indium gold sulfide InAuS [Cmme, no. 67]
functional: DFT-LDA
density: 7.243 g/cm³
average nearest-neighbor distance ⟨d_NN⟩: 2.431 Å
lattice parameter a: 5.974 Å
unit-cell edge length b: 10.38 Å
mean distance d_avg of the 2 nearest atoms from the Au site: 2.287 Å

ordered InAs₀.₅P₀.₅ [P2₁/m, no. 11]
functional: DFT (PBE)
density: 4.901 g/cm³
average nearest-neighbor distance ⟨d_NN⟩: 2.495 Å
lattice parameter a: 8.689 Å
unit-cell edge length b: 4.288 Å
unit-cell parameter c: 12.21 Å
angle β between the conventional lattice vectors a and c: 90.89 degrees

wurtzite ZnTe [P63mc]
functional: DFT (PBE)
density: 5.435 g/cm³
average nearest-neighbor distance ⟨d_NN⟩: 2.674 Å
lattice parameter a: 4.358 Å
unit-cell parameter c: 7.170 Å
mean distance d_avg of the 4 nearest atoms from the Zn site: 2.675 Å
experimental value: a = 4.31, c = 7.09 Å (hexagonal high-temperature form, high-temperature form, above 430 C); ZnTe (zincblende, F-43m): density = 5.639 g/cm³

protactinium antimonide Pa₃Sb₄ [I-43d, no. 220], -0.5% uniaxial strain along [110]
functional: DFT (r2SCAN)
density: 10.27 g/cm³
average nearest-neighbor distance ⟨d_NN⟩: 3.116 Å
shortest Sb–X distance (X in the first shell): 3.113 Å
d_max from Sb to its first coordination shell: 3.449 Å
mean ε_trans: 0.150 %

Mn-Pd-Ni compound MnPdNi₂ [P4mm, no. 99]
functional: DFT (PBE)
density: 8.991 g/cm³
average nearest-neighbor distance ⟨d_NN⟩: 2.550 Å
lattice parameter a: 2.782 Å
unit-cell parameter c: 13.30 Å
average distance from the Ni site to the atoms in its nearest-neighbour shell: 2.633 Å

Ba2PbWO6 [I4/m]
functional: DFT (r2SCAN)
density: 7.830 g/cm³
average nearest-neighbor distance ⟨d_NN⟩: 2.148 Å
lattice parameter a: 6.056 Å
unit-cell parameter c: 8.808 Å
mean distance d_avg of the 6 nearest atoms from the Pb site: 2.478 Å

ordered Pd₂Ge₀.₅Si₀.₅ [C2/m, no. 12]
functional: DFT (PBE)
density: 9.596 g/cm³
average nearest-neighbor distance ⟨d_NN⟩: 2.522 Å
lattice parameter a: 13.75 Å
unit-cell edge length b: 3.875 Å
unit-cell parameter c: 8.520 Å
angle β between the conventional lattice vectors a and c: 126.6 degrees

magnesium sulfide MgS [P6₃mc, no. 186]
functional: DFT (PBEsol)
density: 2.078 g/cm³
average nearest-neighbor distance ⟨d_NN⟩: 2.444 Å
lattice parameter a: 4.008 Å
unit-cell parameter c: 12.96 Å
mean distance d_avg of the 4 nearest atoms from the Mg site: 2.446 Å
experimental value: MgS (cubic, Fm-3m): density = 2.68 g/cm³ (298 K)

BAl₂N₃ [P6₃mc, no. 186]
functional: DFT (PBEsol)
density: 3.288 g/cm³
average nearest-neighbor distance ⟨d_NN⟩: 1.719 Å
lattice parameter a: 2.947 Å
unit-cell parameter c: 14.34 Å
mean distance d_avg of the 4 nearest atoms from the B site: 1.713 Å

scandium yttrium gallium nitride Sc₂YGaN₄ [Pmmm, no. 47]
functional: DFT (PBEsol)
density: 5.450 g/cm³
average nearest-neighbor distance ⟨d_NN⟩: 2.202 Å
lattice parameter a: 3.177 Å
unit-cell edge length b: 4.637 Å
unit-cell parameter c: 6.299 Å
mean distance d_avg of the 6 nearest atoms from the Y site: 2.327 Å

tungsten vanadium sulfide WVS₄ [P-6m2, no. 187]
functional: PBE+D3(BJ)
density: 5.937 g/cm³
average nearest-neighbor distance ⟨d_NN⟩: 2.373 Å
lattice parameter a: 3.146 Å
unit-cell parameter c: 11.84 Å
mean distance d_avg of the 6 nearest atoms from the W site: 2.404 Å

TaSi₇C₄Ge₄ [P3m1, no. 156]
functional: DFT (PBEsol)
density: 5.068 g/cm³
average nearest-neighbor distance ⟨d_NN⟩: 2.148 Å
lattice parameter a: 3.087 Å
unit-cell parameter c: 28.43 Å
mean distance d_avg of the 3 nearest atoms from the Ta site: 2.066 Å

ordered Ca₀.₅Sr₀.₅HfO₃ [Pmm2, no. 25]
functional: DFT (PBE)
density: 6.746 g/cm³
average nearest-neighbor distance ⟨d_NN⟩: 2.144 Å
lattice parameter a: 4.118 Å
unit-cell edge length b: 8.237 Å
unit-cell parameter c: 4.214 Å
mean distance d_avg of the 12 nearest atoms from the Ca site: 2.918 Å

L11 PtCu
functional: DFT (PBEsol)
density: 15.95 g/cm³
average nearest-neighbor distance ⟨d_NN⟩: 2.638 Å
lattice parameter a: 2.704 Å
unit-cell parameter c: 12.76 Å
mean distance d_avg of the 12 nearest atoms from the Cu site: 2.671 Å
experimental value: a = 2.7, c = 12.9 Å (L1_1 (rhombohedral, ordered)); PtCu (hongshiite, R-3m): density = 15.63 g/cm³

GePb7 [P-43m]
functional: DFT (r2SCAN)
density: 8.042 g/cm³
average nearest-neighbor distance ⟨d_NN⟩: 2.872 Å
lattice parameter a: 6.800 Å
mean distance d_avg of the 4 nearest atoms from the Pb site: 2.968 Å

Zr2SiN4 [Imma]
functional: DFT (PBEsol)
density: 5.407 g/cm³
average nearest-neighbor distance ⟨d_NN⟩: 2.000 Å
lattice parameter a: 5.861 Å
unit-cell edge length b: 6.323 Å
unit-cell parameter c: 8.837 Å
average distance from the Zr site to the atoms in its nearest-neighbour shell: 2.133 Å